First-principles data

Task: estimate the DFT-LDA result for Ga3P2As (Pmn21) (remark: doubtful: it includes the strain energy of another functional's geometry).
Answer: E_f -0.4 eV per atom

Task: estimate the DFT-LDA result for Hf4CF3 (Pm-3m).
Answer: E_f -1.2 eV per atom

Task: estimate the RPA@r²SCAN result for V2RhC (R-3m).
Answer: E_f -0.5 eV per atom

Q: What does r²SCAN+SOC give for BaPbS2 (Pm) (remark: doubtful: it includes the strain energy of another functional's geometry)?
A: The E_f is -1.5 eV per atom.

Task: estimate the PET-OMAD-S+D3(BJ) (machine-learned potential) result for InGa3Sb4 (Amm2).
Answer: E_f 0.0 eV per atom

Task: estimate the r2SCAN meta-GGA result for Hf2N2S (P-3m1).
Answer: E_f -2.1 eV per atom

Q: What does WC give for Cd2GeSiAsP3 (P1) (remark: doubtful: it includes the strain energy of another functional's geometry)?
A: The E_f is -0.1 eV per atom.

Task: estimate the HSE06 hybrid DFT result for Ca2PdAl3 (R-3m) (remark: doubtful: it includes the strain energy of another functional's geometry).
Answer: E_f -0.6 eV per atom

Task: estimate the BEEF-vdW result for NaScCuAgCl6 (R3).
Answer: E_f -1.5 eV per atom

Task: estimate the RPA@r²SCAN result for RuRhPt2 (P4/mmm).
Answer: E_f 0.0 eV per atom

Task: estimate the GGA-PBEsol result for TaRu3Al2 (Cmmm).
Answer: E_f -0.7 eV per atom

Q: What does SCAN give for In3AlAs2P2 (Fmm2) (remark: doubtful: it includes the strain energy of another functional's geometry)?
A: The E_f is -0.4 eV per atom.

Q: What does GGA-PBEsol give for YRhF6 (R-3)?
A: The E_f is -2.8 eV per atom.

Q: What does HSE06 hybrid DFT give for Hf3V3C5N (P4/mmm) (remark: doubtful)?
A: The E_f is -0.8 eV per atom.

Task: estimate the r²SCAN+rVV10 result for MgLaRhSi2 (I-4m2).
Answer: E_f -0.8 eV per atom

Task: estimate the GGA-PBEsol result for ordered Sn0.5Ge2.5N4 (F-43m).
Answer: E_f 0.0 eV per atom

Q: What does HSE06 hybrid DFT give for HfIn2 (P4/mmm)?
A: The E_f is -0.1 eV per atom.

Task: estimate the r2SCAN meta-GGA result for YCu2GeAs (I4mm).
Answer: E_f -0.6 eV per atom

Task: estimate the RPA@r²SCAN result for KLiB2O4 (I-4).
Answer: E_f -2.3 eV per atom

Task: estimate the LAK result for Rb2KTlI4 (P2/m) (remark: doubtful: it includes the strain energy of another functional's geometry).
Answer: E_f -1.6 eV per atom

Q: What does GGA-PBEsol give for Sc2C (Pnnm)?
A: The E_f is -0.4 eV per atom.

Q: What does MS1 give for V3Mo3Al2C4 (P3m1) (remark: doubtful: it includes the strain energy of another functional's geometry)?
A: The E_f is -0.2 eV per atom.

Q: What does AM05 give for NiAuCd2 (R3m) (remark: doubtful: it includes the strain energy of another functional's geometry)?
A: The E_f is 0.1 eV per atom.

Q: What does optPBE-vdW give for CoSn (P2_1/m)?
A: The E_f is 0.1 eV per atom.
When CoSn (P6/mmm) is measured, the formation enthalpy is -7 kcal/mol (298 K).

Task: estimate the MS2 result for ordered Ba0.25Ca0.75Te (Pm-3m).
Answer: E_f -1.7 eV per atom

Task: estimate the GGA-PBEsol result for CsKPF6 (P3m1).
Answer: E_f -2.5 eV per atom

Task: estimate the AM05 result for HfPdIn (Cmcm) (remark: doubtful: it includes the strain energy of another functional's geometry).
Answer: E_f -0.5 eV per atom

Q: What does r2SCAN meta-GGA give for ordered Zr0.5Ti0.5V5 (C2/m)?
A: The E_f is 0.1 eV per atom.

Task: estimate the LAK result for NaNO2 (Amm2).
Answer: E_f -0.9 eV per atom
Measurements on NaNO2 (Imm2) find a formation enthalpy of -358.65 kJ/mol, or -0.92929 eV/atom (298 K).

Q: What does SevenNet-0 (machine-learned potential) give for Hf2RhAu3 (P4mm)?
A: The E_f is -0.7 eV per atom.

Q: What does SOGGA11 give for Sr4PbTe3Se2 (Cm)?
A: The E_f is -1.6 eV per atom.

Q: What does HSE06 hybrid DFT give for CoAuIn3 (P3m1) (remark: doubtful: it includes the strain energy of another functional's geometry)?
A: The E_f is 0.0 eV per atom.